First-principles data

- As₅₀Se₃₅Ge₁₅ glass: r2SCAN+rVV10 (remark: a learned potential made the glass) volumetric mass density 4.523 g/cm³, tensile modulus 22.5 GPa, average coordination number Z 2.79, average bond length 2.447 Å, formation energy per atom -0.0242 eV atom⁻¹
- In₂O₃–MgO–Ga₂O₃–ZnO glass (43.8 mol% In₂O₃, 32.8 mol% MgO, 12.5 mol% Ga₂O₃, 10.9 mol% ZnO): r2SCAN+rVV10 (remark: a learned potential made the glass) volumetric mass density 5.913 g/cm³, tensile modulus 112 GPa, avg. CN of cations 5.15, average bond length 2.085 Å, formation energy per atom -2.00 eV atom⁻¹
- amorphous Hf49La40Ti11 oxide: r2SCAN+rVV10 (remark: a learned potential made the glass) volumetric mass density 7.509 g/cm³, tensile modulus 116 GPa, avg. CN of cations 6.51, average bond length 2.268 Å, formation energy per atom -3.73 eV atom⁻¹
- Bi₂O₃–Nb₂O₅ glass (58 mol% Bi₂O₃, 42 mol% Nb₂O₅): r2SCAN+rVV10 (remark: a learned potential made the glass) volumetric mass density 6.890 g/cm³, tensile modulus 60.3 GPa, avg. CN of cations 5.69, average bond length 2.177 Å, formation energy per atom -2.12 eV atom⁻¹